DFT results

r2SCAN gives the (0001) surface of Ti2Pt3Zn2 (R-3m) (19.9 Å film) a mean nearest-neighbor separation of 2.564 Å, a separation of the film's two opposite outermost atomic planes of 18.41 Å and a shortest interatomic contact of 2.529 Å.
HSE06 gives a slab model of the (010) surface of Mg2BN2Br (about 10 Å thick) an electron affinity of 2.50 eV.
r2SCAN gives Cr7Ge (P4/mmm) (middle pair) (remark: doubtful: the reference from which the result counts may be unsound) a defect pairing energy (negative when pairing is favourable) of 4.214 eV.
r2SCAN gives Co2Ni4Cu3Pt (C2) a V/N of 11.4 Å^3/atom.